DFT results

When tetragonal CsNa₅O₃ in P4/nmm, No. 129 is calculated with DFT-PBE, the E_form is -1.15 eV per atom.

When tetragonal Cs₂AuScBr₆ in I4/mmm, No. 139 (spin-unpolarized) is calculated with r2SCAN+rVV10, the ρ is 4.92 g/cm³ and the cohesive energy of the solid is 3.46 eV per atom.

When Li2SiF6 in P321 is calculated with DFT-r2SCAN, the E_form is -3.38 eV per atom. Experimentally, it has a formation enthalpy of -2880 kJ/mol (298.15 K).

When orthorhombic Zr₃Ir₃Bi₂Sb in Imm2, No. 44 is calculated with r2SCAN+D4, the theoretical E_gap is 1.09 eV.